Calculated properties

[r2SCAN meta-GGA] Fe13Ge3 [Pm-3m], +0.75% isotropic strain within the (001) plane (remark: doubtful): strain energy Es = -0.173 meV/atom, mean biaxial stress (tension positive) = -0.070 GPa
[PET-OMAD-S+D3(BJ) (machine-learned potential)] Cs2HI [P4/mbm], -0.5% isotropic strain within the (001) plane: strain energy Es = 0.145 meV/atom, mean biaxial stress (tension positive) = -0.129 GPa
[DFT (PBEsol)] Ruddlesden–Popper Ru2Sr3O7 [I4/mmm], -1.6% isotropic strain within the (001) plane (remark: doubtful): strain energy Es = -0.591 meV/atom, mean biaxial stress (tension positive) = -1.283 GPa
[SevenNet-l3i5 (machine-learned potential)] Ti4K2O9 [C2/m], uniaxial strain ε = +1.2% along [010]: strain energy Es = 0.938 meV/atom, uniaxial stress σ (positive in tension) = 1.821 GPa
[PET-OMat-S (machine-learned potential)] Nb2Ta2SiC2 [R3m], (0001) plane strained biaxially by +2.4%, remaining dimensions unchanged: strain energy Es = 20.50 meV/atom, mean biaxial stress (tension positive) = 9.185 GPa
[MACE-MPA-0 (machine-learned potential)] ZnAl5Y4 [Amm2], +1% axial strain along [100] at fixed cross-section: strain energy Es = 0.949 meV/atom, uniaxial stress σ (positive in tension) = 1.364 GPa
[r2SCAN+D3(BJ)] C7H9NO2Se [P1], uniaxial strain ε = +2.4% along [001] (remark: doubtful: the cell isn't fully relaxed): strain energy Es = 0.606 meV/atom, uniaxial stress σ (positive in tension) = 0.627 GPa
[DFT (PBEsol)] rock-salt YN [Fm-3m], +2% uniaxial strain along [001]: strain energy Es = 5.174 meV/atom, uniaxial stress σ (positive in tension) = 5.628 GPa
[SevenNet-l3i5 (machine-learned potential)] AlGa4N2As3 [R3m], uniaxial strain ε = +2% along [1-100]: strain energy Es = 1.125 meV/atom, uniaxial stress σ (positive in tension) = 0.801 GPa
[r2SCAN meta-GGA] K3SeO4F [I4/mcm], [100], [001] shear strain component = +1.5%: strain energy Es = 0.312 meV/atom, shear stress = 0.383 GPa
[r2SCAN meta-GGA] ordered Mg0.25Hg0.75Se [Pc], +2% axial strain along [001] at fixed cross-section: strain energy Es = 2.600 meV/atom, uniaxial stress σ (positive in tension) = 1.469 GPa
[HSE06 hybrid DFT] ordered Hf0.5Ti0.5NiSi [R3m], (0001) plane strained biaxially by -1.5%, remaining dimensions unchanged (remark: doubtful: two programs disagree under PBEsol): strain energy Es = 10.04 meV/atom